Calculated properties

[HSE] Si vacancy with added H near the interface of SiO2 on the polar faces of 4H-SiC, 3.2 Å into the 4H-SiC from its (0001) silicon-face interface with SiO2 (interface 1) (remark: one site in one model; a broken-symmetry spin state; this method missed its lab check): isotropic C-13 hyperfine coupling of the atom with the most spin at charge state 0 = 95.8 MHz